{"formula": "product adduct in the gas-phase ligand-exchange reaction of BBr3 with AlI3 to give BBr2I and AlBrI2", "case": "spin-zero state", "xc": "PW6B95-D3(BJ)//ωB97X-D3(BJ)", "remark": "not checked against measurements", "enthalpy at 298 K with respect to the infinitely separated reactants [kJ mol⁻¹]": -33.0}
{"formula": "intermediate of the gas-phase ligand exchange Si(OCH3)4 + SiH3N(CH3)2 → Si(N(CH3)2)(OCH3)3 + SiH3OCH3", "case": "2S+1 = 1, both reactant-side and product-side bonds present", "xc": "ωB97M-V//ωB97X-D3(BJ)", "remark": "not checked against measurements", "enthalpy at 298 K with respect to the infinitely separated reactants [kJ mol⁻¹]": 25.7}
{"formula": "the reactant complex of the gas-phase protolysis PtF6 + CH3CH(CH3)OH → Pt(CH3CH(CH3)O)F5 + HF", "case": "triplet", "xc": "ωB97M-V//ωB97X-D3(BJ)", "remark": "not checked against measurements; strong spin-orbit coupling is left out", "enthalpy at 298 K with respect to the infinitely separated reactants [kJ mol⁻¹]": -174.6}
{"formula": "reactant complex of the gas-phase reaction Ru(C2H5)Cp(CO) + Si(NH2)(OSiH3)3 → RuH(NHSi(OSiH3)3)(C2H5)Cp(CO)", "case": "singlet; second reactant: a molecular model of an amino group on oxide; surface modeled: silicon oxynitride", "xc": "PW6B95-D3(BJ)//ωB97X-D3(BJ)", "remark": "not checked against measurements", "enthalpy at 298 K with respect to the infinitely separated reactants [kJ mol⁻¹]": -53.7}
{"formula": "product complex of the gas-phase abstraction Ru(C2H5)Cp(CO)2 + O → Ru(C2H4)Cp(CO)2 + OH", "case": "spin multiplicity 3", "xc": "PW6B95-D3(BJ)//ωB97X-D3(BJ)", "remark": "not checked against measurements", "enthalpy at 298 K with respect to the infinitely separated reactants [kJ mol⁻¹]": -146.4}
{"formula": "the product complex of the gas-phase abstraction Pt(MeCp)(CH3)3 + F → Pt(MeCp)(CH2)(CH3)2 + HF", "case": "doublet", "xc": "ωB97M-V//ωB97X-D3(BJ)", "remark": "not checked against measurements", "enthalpy at 298 K with respect to the infinitely separated reactants [kJ mol⁻¹]": -177.5}
{"formula": "reactant complex of the gas-phase abstraction Ir(acac)(CO)2 + O → Ir(CH3C(O)CHC(CH2)O)(CO)2 + OH", "case": "triplet; acac: acetylacetonate", "xc": "PW6B95-D3(BJ)//ωB97X-D3(BJ)", "remark": "not checked against measurements", "enthalpy at 298 K with respect to the infinitely separated reactants [kJ mol⁻¹]": -91.4}
{"formula": "entrance-channel complex of the gas-phase RhH(PF3)3 + NH3 → RhH2(NH2)(PF3)3 oxidative addition", "case": "spin-zero state", "xc": "ωB97M-V//ωB97X-D3(BJ)", "remark": "not checked against measurements", "enthalpy at 298 K with respect to the infinitely separated reactants [kJ mol⁻¹]": -89.0}
{"formula": "intermediate of the gas-phase reaction Ru(cyclo[CHCHCHCHN])(EtCp) + Si(CH3)(OSiH3)3 → Ru(cyclo[CHCHCHCHN])(CH3) + Si(OSiH3)3(cyclo[C(CH2CH3)CHCHCHCH])", "case": "singlet, whose only reacting bonds are the old Ru-C and the new Ru-C; second reactant: a molecular model of a methyl; surface modeled: a low-k organosilicate", "xc": "r²SCAN-D4//ωB97X-D3(BJ)", "remark": "not checked against measurements", "enthalpy at 298 K with respect to the infinitely separated reactants [kJ mol⁻¹]": 167.9}
{"formula": "intermediate in the gas-phase ligand-exchange reaction TaCl5 + Ga(CH3)3 → Ta(CH3)Cl4 + Ga(CH3)2Cl", "case": "2S+1 = 1, both reactant-side and product-side bonds present", "xc": "PBE0-D3(BJ)//ωB97X-D3(BJ)", "remark": "not checked against measurements", "enthalpy at 298 K with respect to the infinitely separated reactants [kJ mol⁻¹]": -49.8}
{"formula": "the product complex of the gas-phase ligand exchange InHF2 + BH3 → InH2F + BH2F", "case": "singlet", "xc": "PBE0-D3(BJ)//ωB97X-D3(BJ)", "remark": "not checked against measurements", "enthalpy at 298 K with respect to the infinitely separated reactants [kJ mol⁻¹]": -205.5}
{"formula": "intermediate of the gas-phase reaction Hf(CH3)2Cp2 + Si(OH)3(Si(OH)3) → Hf(Si(OH)3)(CH3)Cp2 + Si(OH)3(CH3)", "case": "singlet, whose only reacting bonds are the old Si-Si and the new Si-C; second reactant: a molecular model of an oxygen vacancy, which is an Si-Si bond; surface modeled: silica", "xc": "ωB97M-V//ωB97X-D3(BJ)", "remark": "not checked against measurements", "enthalpy at 298 K with respect to the infinitely separated reactants [kJ mol⁻¹]": -86.4}